Calculated properties

Calculations on the reaction of SiH<sub>3</sub>-SiH<sub>3</sub> with H2O in water breaking the Si-Si bond (Si cluster model) (no further explicit waters, etchant at 1 mol/L, direct path with no adduct) with PBE0-D3(BJ)/SMD//B3LYP-D4 (remark: this method missed its lab check; the change with temperature is unreliable) yield a log10 of the Eyring rate per bond in s⁻¹ (80 °C, in pure water) of -13.6 and a log10 of the Eyring rate per bond in s⁻¹ (160 °C, in pure water) of -9.5.

With r2SCAN-D4/SMD//B3LYP-D4, we obtain for the oxidation of the In–As bond in the InAs cluster model In(OH)<sub>2</sub>(H<sub>2</sub>O)-AsH<sub>2</sub> by H<sub>2</sub>O<sub>2</sub> in aqueous solution (no further explicit waters, etchant at 1 mol/L, multistep oxidation) (remark: this method missed its lab check; the change with temperature is unreliable; B3LYP-D4 and ωB97M-V disagree, so the saddle may be misplaced; the metal has fewer neighbors than in many solids, so may react far more easily than its film; the metal may hold too few waters; ωB97M-V's barriers on metals are below measured ones) a log10 of the Eyring rate per bond in s⁻¹ (80 °C, 1 mol/L of etchant) of 2.3.

With LC-ωPBE-D3(BJ)/SMD//B3LYP-D4, we obtain for the aqueous cleavage of the Si-Si bond of SiF-Si at a corner of a ten-atom silicon cage capped with H, as on a (111) face (a cluster model of silicon), by OH⁻ with N(CH<sub>3</sub>)<sub>4</sub>⁺ (3 further explicit waters, etchant at 1 mol/L, its parts already together, associative path) (remark: this method missed its lab check; the change with temperature is unreliable) a log10 of the Eyring rate per bond in s⁻¹ (80 °C, 1 mol/L of preassociated etchant) of 4.5.

Calculations on the aqueous cleavage of the Ge-Si bond of GeH2-Si on an edge of a ten-atom cage cut from silicon and capped with H, as on a (100) face, with Si elsewhere (a cluster model of SiGe) by F⁻ (3 further explicit waters, etchant at 1 mol/L, direct path with no adduct) with LC-ωPBE-D3(BJ)/SMD//B3LYP-D4 (remark: this method missed its lab check; the change with temperature is unreliable; ωB97M-V's barriers for Ge and SiGe are far above those from measured etch rates) yield a log10 of the Eyring rate per bond in s⁻¹ (80 °C, 1 mol/L of etchant) of -14.7.

Calculations on acid hydrolysis of the Si–O bond in the low-k organosilicate cluster model Si(CH<sub>3</sub>)(OH)<sub>2</sub>-OSiH<sub>3</sub> by aqueous H<sub>3</sub>O⁺ (6 further explicit waters, etchant at 1 mol/L, associative path) with PBE0-D3(BJ)/SMD//B3LYP-D4 (remark: this method missed its lab check; the change with temperature is unreliable; probably too high, as the hydronium must stay beside the bond) yield a log10 of the Eyring rate per bond in s⁻¹ (80 °C, 1 mol/L of etchant) of -0.3 and a log10 of the Eyring rate per bond in s⁻¹ (160 °C, 1 mol/L of etchant) of 0.5.

With PBE0-D3(BJ)/SMD//B3LYP-D4, we obtain for the cleavage of the Si–C bond in Si(OH)<sub>2</sub>F-CH<sub>2</sub>SiH<sub>3</sub> (model cluster for SiC or SiCO) by aqueous NH<sub>2</sub>O⁻ (3 further explicit waters, etchant at 1 mol/L, associative path) (remark: this method missed its lab check; the change with temperature is unreliable; B3LYP-D4 and ωB97M-V disagree, so the saddle may be misplaced) a log10 of the Eyring rate per bond in s⁻¹ (80 °C, 1 mol/L of etchant) of -8.9.

Calculations on the aqueous oxidation of the Ge-H bond of Ge(GeH3)F2-H (a cluster model of germanium) by peracetic acid (3 further explicit waters, etchant at 1 mol/L, multistep oxidation) with r2SCAN-D4/SMD//B3LYP-D4 (remark: this method missed its lab check; the change with temperature is unreliable; ωB97M-V's barriers for Ge and SiGe are far above those from measured etch rates) yield a log10 of the Eyring rate per bond in s⁻¹ (80 °C, 1 mol/L of etchant) of 1.2.

With r2SCAN-D4/SMD//B3LYP-D4, we obtain for water-induced Ge–Si bond scission in aqueous GeH<sub>2</sub>(SiH<sub>3</sub>)-SiH<sub>3</sub> (a molecular model of SiGe) (2 further explicit waters, in pure water, direct path with no adduct) (remark: this method missed its lab check; the change with temperature is unreliable; ωB97M-V's barriers for Ge and SiGe are far above those from measured etch rates) a log10 of the Eyring rate per bond in s⁻¹ (80 °C, in pure water) of -18.2 and a log10 of the Eyring rate per bond in s⁻¹ (160 °C, in pure water) of -13.9.